DFT results

With vdW-DF-cx, we obtain for WMoS₄ (No. 187) (+1.5% biaxial strain parallel to (0001)) a V/N of 18.1 Å^3/atom.
Calculations on Ti₂CN (No. 194) with DFT-r2SCAN yield a V/N of 10.0 Å^3/atom.
With DFT-r2SCAN, we obtain for Co₄Al₅Si₃ (No. 215) a V/N of 13.8 Å^3/atom.
With SG4, we obtain for SrLiIn₄Pd₂ (No. 71) a V/N of 21.6 Å^3/atom.
With HSEsol, we obtain for Nb₅Ru (No. 123) a V/N of 16.7 Å^3/atom.
Calculations on RhPtRuAl₃ (No. 99) with DFT-PBEsol yield a V/N of 13.5 Å^3/atom.
Calculations on SrNi₂Si₂N (No. 139) (uniaxially strained by +1% along [100]) with DFT-r2SCAN yield a V/N of 14.5 Å^3/atom.
Calculations on AgPt (No. 129) with vdW-DF-cx yield a V/N of 15.9 Å^3/atom.